{"compound": "wurtzite GaN", "space_group": "P63mc", "system": "Si on Ga's site next to a vacancy of Ga, charge +1, spin 3/2, about C1 symmetry, nucleus: Si with 4 N at 1.71 to 1.81 Å, part of the defect, 5.15 Å from the atom with the most spin", "method": "hybrid DFT (HSE06)", "remark": "a state with opposed spins is lower; the ground state is unsure; the isotropic part lacks core polarization", "isotropic ²⁹Si hyperfine coupling a [MHz]": 1.20, "axial ²⁹Si hyperfine coupling b (A∥ = a + 2b) [MHz]": -0.11}
{"compound": "polar orthorhombic (Pca21) HfO2 with Mo on 6.25% of the cation sites and compensating vacancies on 3.12% of the cation sites", "system": "stress-free, one quasi-random Hf29Mo2O64 cell", "method": "hybrid DFT (HSE06)", "remark": "not checked against measurements", "mean optical permittivity": 4.53}
{"compound": "beta-silicon nitride", "space_group": "P6_3/m, #176", "system": "substitutional C on the N site, charge +1, on the N site with 3 Si at 1.73 Å, atom: Si with 3 N at 1.72 to 1.73 Å and 1 C at 1.90 Å, 1.9 Å from the defect", "method": "r2SCAN ΔSCF", "remark": "such values missed their lab check; the frozen core may make Si's shifts 10 to 20% too large", "core-level Si 2p binding-energy shift (relative to the perfect crystal) [eV]": 0.23, "initial-state part of the Si 2p shift (relative to the perfect crystal) [eV]": 0.36, "final-state (screening) part of the Si 2p shift (relative to the perfect crystal) [eV]": -0.13}
{"compound": "OH-terminated amorphous SiO2 (4.1 OH nm⁻²)", "system": "band of the O-H stretch of hydrogen-bonded OH bonded to Si (one mode per cell) at the reacting site before the step O-H* + Si(nPr)(OMe)3 → O-Si(nPr)(OMe)2* + MeOH, computational cell 1.5 nm² in area", "method": "r2SCAN+rVV10", "remark": "not checked against measurements; one small patch, and a learned potential made the glass", "infrared intensity (per cell, field normal to the surface) [km/mol]": 12}
{"compound": "amorphous gallium zinc oxide with an atomic Ga:Zn ratio of 1:2", "system": "Ga atom (bonded to 4 O; 3.83 Å from the defect) at an O vacancy holding two H (charge +2; as one H on metal and a hydroxyl; the missing O was bonded to 2 Ga and 1 Zn; nearest metals Ga at 1.8 Å, Ga at 1.9 Å, Zn at 2.3 Å, Zn at 2.7 Å and Zn at 3.6 Å)", "method": "DFT (r2SCAN)", "remark": "such values missed their lab check; a learned potential made the glass", "quadrupole coupling C_Q of ⁷¹Ga [MHz]": 9.4, "field-gradient asymmetry η": 0.68}
{"compound": "otherwise H-passivated 4H-SiC(000-1) surface with bilayer-high steps", "system": "reaction Cl* + H* → HCl(g) (recombinative desorption) at an atom of a step's edge and the lower terrace's nearest (Si-Cl and C-H), slab model with a 2.62 nm² lateral cell", "method": "r2SCAN+rVV10", "remark": "this method missed its lab check on barriers; the saddle may be that of another motion", "activation barrier [eV]": 4.18, "reverse barrier (from the adsorbed products) [eV]": 0.06, "overall barrier (largest rise from any state to a later one, desorption included) [eV]": 4.59}
{"compound": "W", "space_group": "Im-3m", "system": "step along [1-11] on the (110) surface, unreconstructed, one layer high, from the vicinal (4 3 -1) surface with terraces 9.0 Å wide", "method": "DFT-PBEsol", "remark": "such dipoles came out smaller than the few measured ones", "step dipole moment per period (positive if it lowers the work function) [D]": 0.176}
{"compound": "reaction Pt(MeCp)(CH3)* → Pt(CH3)* + (MeCp)* on Pt(111)", "method": "harmonic transition-state theory on RPBE//rev-vdW-DF2", "log10 of the forward rate constant in s⁻¹ (200 °C)": 7.6, "log10 of the forward rate constant in s⁻¹ (300 °C)": 8.6, "log10 of the forward rate constant in s⁻¹ (400 °C)": 9.3, "log10 of the backward rate constant in s⁻¹ (300 °C, per site at unit coverages)": 6.3}
{"compound": "AlN(0001), with NH2 on three in four of the top Al atoms and NH3 on the rest, carrying the product of N-H* + Ru(EtCp)2 → N-Ru(EtCp)* + EtCpH", "system": "reaction Ru(EtCp)* + H2 → RuH* + EtCpH, 1.00 nm² cell, gas at 10 Pa", "method": "transition-state theory on r2SCAN+rVV10", "remark": "not checked against measurements; a higher saddle may lie on the way; a structure isn't fully relaxed; the polar slab has an unscreened field; the precursor's own reaction is doubtful; the product can fall back, so it assumes a further step that takes 1 s; the reference surface relaxed to a lower form", "log10 of the net rate per site in s⁻¹, ignoring competing reactions (150 °C)": -23.4, "log10 of the net rate per site in s⁻¹, ignoring competing reactions (250 °C)": -21.0, "log10 of the net rate per site in s⁻¹, ignoring competing reactions (350 °C)": -19.3, "log10 of the net rate per site in s⁻¹, ignoring competing reactions (450 °C)": -16.6}
{"compound": "Mo(C6H6) adsorbed on Si-terminated tetragonal MoSi2(112) precovered with 9.7 Si per nm²", "system": "1.24 nm² cell", "method": "r2SCAN+rVV10//rev-vdW-DF2", "remark": "the same calculation in rev-vdW-DF2 missed its lab check on clean surfaces; the surface itself rearranges; the layer rearranges into a lower form than its reference; the layer has a lower arrangement that the search missed", "formation energy (against Mo(s), CH4(g) and H2(g)) [eV]": 5.30, "change in adsorption energy from the clean surface (positive if weaker) [eV]": 0.18}
{"compound": "amorphous InGaZnO4", "system": "O atom (bonded to 3 In and 1 Ga; 2.88 Å from the defect) at an O vacancy (charge +2; the missing O was bonded to 3 In and 1 Ga; nearest metals Ga at 2.2 Å, In at 2.2 Å, In at 2.3 Å, In at 2.6 Å and Ga at 3.4 Å)", "method": "DFT (r2SCAN)", "remark": "such values missed their lab check; a learned potential made the glass", "quadrupole coupling C_Q of ¹⁷O [MHz]": 3.03, "field-gradient asymmetry η": 0.75}
{"compound": "a-HfO2 with a surface OH coverage of 6.7 per nm²", "system": "inhibitor layer of isopropanol (bound by iPrOH + OH* → C3H7O* + H2O), 1.19 nm² of surface per supercell", "method": "HSE06-D3(BJ)//r2SCAN+rVV10", "remark": "r2SCAN+rVV10 missed its lab check on layers' densities and losses; one patch of a glass that a learned potential made; the full layer is unfavourable at 200 °C and 100 Pa", "reaction energy per added molecule (from 4.2 to 5 per nm²) [eV]": 0.39, "reaction energy per added molecule (from 5 to 5.9 per nm²) [eV]": 1.40}
{"compound": "gas-phase dissociative ionization e⁻ + ZnHMe → ZnMe⁺ + H + 2 e⁻", "method": "ωB97M-V//ωB97X-D3(BJ)", "remark": "not checked against measurements", "thermochemical threshold energy at 0 K [eV]": 10.66}
{"compound": "a-In–Ga–Zn–O with cation ratio In:Ga:Zn = 4:2:3", "system": "O atom (bonded to 3 In and 1 Zn at 2.07 to 2.20 Å), non-defective cell, melt-quench realization 1", "method": "r2SCAN with semicore states", "remark": "such values missed their lab check; a learned potential made the glass", "quadrupole coupling C_Q of ¹⁷O [MHz]": -1.83}
{"compound": "Ti + Hg system (two neutral atoms in free space)", "system": "best candidate found for the electronic ground state", "method": "scalar-relativistic r2SCAN", "energy of the next electron configuration found above the lowest (1.8 Å apart) [eV]": 0.70, "energy of the next electron configuration found above the lowest (2 Å apart) [eV]": 0.52, "energy of the next electron configuration found above the lowest (2.2 Å apart) [eV]": 0.34, "energy of the next electron configuration found above the lowest (2.4 Å apart) [eV]": 0.22, "energy of the next electron configuration found above the lowest (2.6 Å apart) [eV]": 0.14}
{"compound": "cleavage of the Si–Si bond in the Si cluster model Si(SiH3)F2-SiH3 by aqueous OH⁻", "system": "associative attack at 1 molar etchant, with 3 more water molecules included explicitly", "method": "ωB97M-V/SMD//B3LYP-D4", "remark": "this method missed its lab check; the change with temperature is unreliable", "Gibbs energy barrier at 80 °C (largest rise from the reactants or any minimum reached first) [kJ/mol]": 43.6, "log10 of the Eyring rate per bond in s⁻¹ (80 °C, 1 mol/L of etchant)": 6.4}